Simulation summary

Ag6Pd7 (space group R-3m, #166), neutral Va(Ag) defect (16-fold site), 52-site supercell, μ_Pd at the Pd-rich limit by PET-OMat-S (machine-learned potential) => E_f 1.41 eV
ordered KPbAs0.5Sb0.5 (space group P3m1, #156), neutral Sb(Pb) defect (next to 3 Sb), 24-atom supercell, referenced to the pure elements by PBEsol+D3(BJ) (remark: doubtful: it includes the strain energy of another functional's geometry) => E_f 0.26 eV
ZnMg2Ba3 (space group P4/mmm, #123), neutral Ba(Mg) defect, 24-atom supercell, referenced to the pure elements by r2SCAN+SOC (remark: doubtful: it includes the strain energy of another functional's geometry) => E_f 0.46 eV
MgCu2-type Ni2Yb, neutral Ni(Yb) defect, 24-site supercell, μ_Yb at the Yb-rich limit by r2SCAN (remark: doubtful) => E_f 2.31 eV
ordered In0.125Ga0.75Al0.125N (space group P-4m2, #115), neutral Va(Ga) defect (site 2 of 2), 32-atom supercell, referenced to the pure elements by PET-OMat-S (machine-learned potential) => E_f 7.05 eV
ZrPbSc2O6 (space group Pmn21, #31), neutral Va(Pb) defect, 40-atom supercell, referenced to the pure elements by HSE06 => E_f 3.19 eV
Cd5PbS3Te3 (space group Cm, #8), neutral Pb(Cd) defect (site 4 of 5), 36-atom supercell, referenced to the pure elements by PBEsol => E_f 0.58 eV
NbHf5TiC7 (space group Cm, #8), neutral Va(C) defect (site 5 of 7), 42-atom supercell, referenced to the pure elements by PBEsol => E_f 1.15 eV
YTlSeTe (space group R3m), neutral Se interstitial, 28-atom cell, from the pure elements by PBEsol => E_f 0.63 eV
Pd5Bi2 (space group P-1), neutral Pd interstitial, 28-atom cell, Bi-rich by HSE06 (remark: doubtful: it includes the strain energy of another functional's geometry) => E_f 1.03 eV
Au7Ca (space group Fm-3m, #225), neutral Au(i) defect, 32-site supercell, μ_Ca at the Ca-rich limit by MACE-MPA-0 (machine-learned potential) => E_f 1.66 eV
Fe5Co3 (space group P4/mmm), neutral Co vacancy (site 1 of 2), 32-atom cell, Fe-rich by r2SCAN+rVV10 (remark: doubtful: it includes the strain energy of another functional's geometry) => E_f 1.93 eV
BiSn2Pt9 (space group P4/mmm, #123), neutral C(i) defect, 24-atom supercell, referenced to the pure elements by PET-OMat-S (machine-learned potential) => E_f 2.53 eV
CoRhP (space group P4/nmm, #129), neutral P(Co) defect, 24-atom supercell, referenced to the pure elements by PBEsol => E_f 2.45 eV
Zn5CdSeTe5 (space group P3m1, #156), neutral Va(Cd) defect, 48-atom supercell, referenced to the pure elements by MACE-MPA-0 (machine-learned potential) => E_f 2.08 eV
RbKCaH4 (space group I4mm), neutral Ca vacancy, 35-atom cell, from the pure elements by PBEsol => E_f 6.68 eV
ordered SrZr0.5Ti0.5O3 (space group C2/m, #12), neutral Va(Sr) defect, 30-atom supercell, referenced to the pure elements by PBEsol => E_f 8.89 eV
monoclinic sodium hydroxide, neutral Va(O) defect, 24-atom supercell, referenced to the pure elements by r2SCAN => E_f 3.80 eV
Bi4AgPd3Sr2 (space group P-4m2, #115), neutral O(i) defect, 30-atom supercell, referenced to the pure elements by r2SCAN => E_f -1.79 eV
Ga3PAs2 (space group P3m1, #156), neutral Va(As) defect (site 1 of 4), 36-atom supercell, referenced to the pure elements by PET-OMat-S (machine-learned potential) => E_f 2.82 eV
ordered PbS0.9Se0.1 (space group C2/m, #12), neutral Va(S) defect (site 3 of 5), 40-atom supercell, referenced to the pure elements by BEEF-vdW (remark: doubtful: it includes the strain energy of another functional's geometry) => E_f 2.21 eV
Sb3Te2S (space group P-3m1), neutral B interstitial, 48-atom cell, from the pure elements by LDA (remark: doubtful: it includes the strain energy of another functional's geometry) => E_f 2.47 eV
Hg2Cd4S3Te3 (space group P1, #1), neutral Va(Cd) defect (site 1 of 4), 24-atom supercell, referenced to the pure elements by PBEsol+D3(BJ) (remark: doubtful: it includes the strain energy of another functional's geometry) => E_f 2.78 eV
UOs2Si2 (space group C2/m), neutral Si vacancy, 30-atom cell, from the pure elements by PET-OMat-S (machine-learned potential) => E_f 3.47 eV
ZnAuRh2Ba4 (space group P-6m2, #187), neutral Va(Zn) defect, 32-atom supercell, referenced to the pure elements by MACE-MPA-0 (machine-learned potential) => E_f 1.18 eV
VSbO5 (space group C2/c, #15), neutral Cu(i) defect, 28-atom supercell, referenced to the pure elements by PBEsol => E_f 0.47 eV
AuSr2Sb (space group P4/mmm, #123), neutral Au(i) defect, 32-atom supercell, referenced to the pure elements by AM05 (remark: doubtful: it includes the strain energy of another functional's geometry) => E_f 0.20 eV
CaCuAs (space group P31m), neutral Ca vacancy, 27-atom cell, from the pure elements by LDA (remark: doubtful: it includes the strain energy of another functional's geometry) => E_f 3.86 eV
W3NbSe7Te (space group P3m1, #156), neutral Va(Se) defect (site 4 of 7), 48-atom supercell, referenced to the pure elements by rVV10 => E_f 2.29 eV
AuScBaS3 (space group P21/m, #11), neutral Va(S) defect (next to 1 Au and 2 Sc), 48-atom supercell, referenced to the pure elements by N12 (remark: doubtful: it includes the strain energy of another functional's geometry) => E_f 1.20 eV
SnGeSi (space group P-3m1), neutral Ge vacancy, 24-atom cell, from the pure elements by HSE06 (remark: doubtful: it includes the strain energy of another functional's geometry) => E_f 0.20 eV
Cd4HgZnS6 (space group P3m1), neutral Hg-on-S antisite (site 5 of 6), 36-atom cell, from the pure elements by LDA (remark: doubtful: it includes the strain energy of another functional's geometry) => E_f 3.50 eV